DFT results

formula; case; method; average Pb–O(carboxyl) bond length [Å]; mean Pb–O(water) bond distance [Å]; number of H-bonds donated by the solute to the outer waters; no. of H-bonds accepted from outer H₂O
aqueous [Pb(C3H3O4)(H2O)3]⁺; "seesaw, singlet, ligand bound by 1 carboxyl O, protonated at carboxyl O; ligand, in any protonation state: malonate"; B3LYP-D4/C-PCM with 12 explicit outer waters; 2.408; 2.538; 6; 5